{"formula": "a-SiO2 surface at a coverage of 4.1 OH/nm²", "case": "band of the antisymmetric Si-C stretch of CH3 bonded to Si (mixed with the skeletal bend at Si bonded to two C and two O; rock of CH3 bonded to Si; one mode per cell) at the reacting site after the step O-H* + SiMe3(OEt) → O-SiMe2(OEt)* + CH4, computational cell 1.5 nm² in area", "xc": "GGA-PBEsol", "remark": "not checked against measurements; one small patch, and a learned potential made the glass; the product may have lower forms", "out-of-plane IR intensity per cell [km/mol]": 0.5}